EuNiZnAl2 (Fmm2) was studied in PBEsol+U, where its density of states within about 0.4 eV of the Fermi level equals 0.658 states/eV per atom, its spin polarisation near the Fermi level equals 9.32 % and its largest spin moment on one atom equals 6.691 μB.

Within HSE, Nb2CoAl8 (P4/mmm) is found to have a density of states within about 0.4 eV of the Fermi level of 0.396 states/eV per atom.

Within AM05, Mg2CdSc6Zn3 (Cmmm) is found to have a density of states within about 0.4 eV of the Fermi level of 0.935 states/eV per atom.

Hf3Pt2 (C2/m) was studied in HSEsol (remark: doubtful: this method may have relaxed the cell to another structure than the given one), where its density of states within about 0.4 eV of the Fermi level equals 0.667 states/eV per atom.

Ta3Nb3S4 (Amm2) was studied in r²SCAN+rVV10+SOC (remark: doubtful), where its density of states within about 0.4 eV of the Fermi level equals 0.465 states/eV per atom.

BaAgGe3 (Fmm2) was studied in r²SCAN+SOC, where its density of states within about 0.4 eV of the Fermi level equals 0.268 states/eV per atom.

NaCl-type InP was studied in r²SCAN+D4, where its density of states within about 0.4 eV of the Fermi level equals 0.485 states/eV per atom.

BaCuAg (Amm2) was studied in SOGGA, where its density of states within about 0.4 eV of the Fermi level equals 0.446 states/eV per atom and its energy of mixing from BaAg2 and BaCu2 in the P6/mmm structure equals 14.72 meV/atom.